1. (110)-oriented orthorhombic ordered InAs0.5Sb0.5 surface (space group Pmc2_1), film 11.6 angstroms in thickness: HSE06 hybrid DFT (remark: doubtful: it includes the strain energy of another functional's geometry) E_surf 0.38 J/m2